DFT results

* monoclinic ZrO2 (P21/c), C on O's site next to Ca on Zr's site, charge -1, spin 1/2, on the O site with 3 Zr at a mean 2.09 Å, about C1 symmetry, nucleus: O with 1 C at 1.44 Å and 3 Zr at 2.22 to 2.25 Å, 1.44 Å from the atom with the most spin: DFT-HSE06 p-orbital spin population in the atom's PAW sphere 0.046 electrons
* hafnon (HfSiO₄), defect pair of a N dopant on an O site and a B dopant on a Si site (N(O)–B(Si)), charge -1, spin 1/2, about Cs symmetry, nucleus: N with 1 B at 1.55 Å and 2 Hf at 2.18 to 2.24 Å, part of the defect and with the most spin: DFT-HSE06 p-orbital spin population in the atom's PAW sphere 0.541 electrons
* wurtzite ZnO (P6₃mc), Pd dopant on a Zn site (Pd(Zn)), charge 0, spin 1, about Cs symmetry, nucleus: O with 3 Zn at 1.93 to 1.97 Å and 1 Pd at 2.13 Å, 2.13 Å from the atom with the most spin, mean of 2 alike: DFT-HSE06 p-orbital spin population in the atom's PAW sphere 0.082 electrons
* wurtzite AlN (P63mc), Zn on Al's site next to Zr on Al's site, charge -1, spin 1/2, about Cs symmetry, nucleus: N with 3 Al at 1.86 to 1.87 Å and 1 Zr at 2.26 Å, 2.26 Å from the atom with the most spin: DFT-HSE06 p-orbital spin population in the atom's PAW sphere 0.004 electrons
* Hf1 O2 (Pca2₁), defect pair of a Sr dopant on a Hf site and a N dopant on an O site (Sr(Hf)–N(O)), charge 0, spin 1/2, on the O site with 3 Hf at a mean 2.10 Å, about C1 symmetry, nucleus: O with 1 N at 1.38 Å and 4 Hf at 2.25 to 2.66 Å, 1.38 Å from the atom with the most spin: DFT-HSE06 (remark: the electron may be partly the host's own) p-orbital spin population in the atom's PAW sphere 0.109 electrons
* cubic Y₂O₃, defect pair of a missing Y atom and a missing O atom (v(Y)–v(O)), charge -2, spin 1/2, on the Y site with 6 O at a mean 2.28 Å, about C1 symmetry, nucleus: O with 4 Y at 2.25 to 2.35 Å, 2.35 Å from the atom with the most spin: DFT-HSE06 p-orbital spin population in the atom's PAW sphere 0.010 electrons
* theta-Al₂O₃, defect pair of a missing Al atom and a Hf dopant on an Al site (v(Al)–Hf(Al)), charge +1, spin 3/2, on the Al site with 4 O at a mean 1.77 Å and the Al site with 4 O at a mean 1.77 Å, about Cs symmetry, nucleus: O with 2 Al at 1.80 to 1.89 Å, with the most spin, mean of 2 alike: DFT-HSE06 (remark: the ground state is unsure) p-orbital spin population in the atom's PAW sphere 0.675 electrons
* wurtzite GaN (P6₃mc), defect pair of F in an interstitial position and a Li dopant on a Ga site (Fᵢ–Li(Ga)), charge -2, spin 1/2, about Cs symmetry, nucleus: N with 3 Ga at 1.88 to 1.93 Å, with the most spin: DFT-HSE06 p-orbital spin population in the atom's PAW sphere 0.547 electrons
* HfZrO4 (Pc), Al on Hf's site next to Ga on Hf's site, polar orthorhombic phase, Hf and Zr in alternate (001) planes, charge -1, spin 1/2, about C1 symmetry, nucleus: O with 1 Al at 1.85 Å and 1 Zr at 2.22 Å, with the most spin: DFT-HSE06 (remark: this charge is never the stable one) p-orbital spin population in the atom's PAW sphere 0.602 electrons
* zircon (ZrSiO₄), defect pair of a missing O atom and a La dopant on a Zr site (v(O)–La(Zr)), charge -2, spin 1/2, about Cs symmetry, nucleus: O with 1 Si at 1.62 Å, 1 Zr at 2.10 Å and 1 La at 2.47 Å, 5.19 Å from the atom with the most spin, mean of 2 alike: DFT-HSE06 p-orbital spin population in the atom's PAW sphere 0.005 electrons
* hexagonal La₂O₃ (P-3m1), defect pair of an Y dopant on a La site and a Sr dopant on a La site (Y(La)–Sr(La)), charge 0, spin 1/2, about C1 symmetry, nucleus: O with 1 Y at 2.24 Å, 1 Sr at 2.45 Å, 2 La at 2.45 to 2.68 Å and 1 O at 2.49 Å, 2.49 Å from the atom with the most spin: DFT-HSE06 (remark: a lower, rearranged state exists) p-orbital spin population in the atom's PAW sphere 0.328 electrons
* β-Ga2O3 (C2/m), S on O's site next to Zn on Ga's site, charge 0, spin 1/2, on the Ga site with 4 O at a mean 1.84 Å and the O site with 3 Ga at a mean 1.91 Å, about Cs symmetry, nucleus: O with 3 Ga at 1.84 to 1.94 Å, 3.08 Å from the atom with the most spin, mean of 2 alike: DFT-HSE06 (remark: this charge is never the stable one) p-orbital spin population in the atom's PAW sphere 0.015 electrons